tetragonal Pd7Ti (I4/mmm, No. 139) (+1.2% biaxial strain in the (100) plane) was studied in EAM (force field) (remark: without LO-TO splitting), where its highest phonon wavenumber at q = 0 (without LO–TO splitting) equals 251 1/cm.
Within LDA, hexagonal KO2Sc (P63/mmc, No. 194) (remark: without LO-TO splitting) is found to have a highest phonon wavenumber at q = 0 (without LO–TO splitting) of 614 1/cm.
ScBiSe (I4/mmm) was studied in PBEsol (remark: without LO-TO splitting), where its highest phonon wavenumber at q = 0 (without LO–TO splitting) equals 221 1/cm.
trigonal Al2C2Ca (P-3m1, No. 164) was studied in optPBE-vdW (remark: without LO-TO splitting), where its highest phonon wavenumber at q = 0 (without LO–TO splitting) equals 580 1/cm.
Within PET-OMat-S (machine-learned potential), orthorhombic NiPdSi2 (Pmm2, No. 25) (remark: without LO-TO splitting) is found to have a highest phonon wavenumber at q = 0 (without LO–TO splitting) of 374 1/cm.
Within MACE-MPA-0 (machine-learned potential), Al2ZrO5 (Cmcm) (remark: without LO-TO splitting) is found to have a highest phonon wavenumber at q = 0 (without LO–TO splitting) of 816 1/cm.
orthorhombic Cu2In (Cmcm, No. 63) was studied in HISS (remark: without LO-TO splitting), where its highest phonon wavenumber at q = 0 (without LO–TO splitting) equals 204 1/cm.
Ni6Ga4AlIn (I4/mmm) was studied in MACE-MPA-0 (machine-learned potential) (remark: without LO-TO splitting), where its highest phonon wavenumber at q = 0 (without LO–TO splitting) equals 262 1/cm.